## CrPd2Zn6 [C2/m]
PBEsol results
average Zn-site bond length (12 nearest neighbors): 2.705 Å

## Zn4CoIr7 [C2]
PBEsol results
average Zn-site bond length (12 nearest neighbors): 2.677 Å

## Zn5Al2 [C2/c]
r²SCAN results
average Zn-site bond length (12 nearest neighbors): 2.776 Å